First-principles data

| Formula | Space group | System | Method | Remark | Result |
|---|---|---|---|---|---|
| WSTe | R3m | freestanding sheet, 1 layer | MGGAC | doubtful | electron effective mass m* 0.48 m_e |
| cadmium diarsenide | I4<sub>1</sub>22 | substitutional Pt on the As site (Pt<sub>As</sub>), 1 in 16 | GGA-PBEsol | - | substitution energy E<sub>sub</sub> 1.4 eV |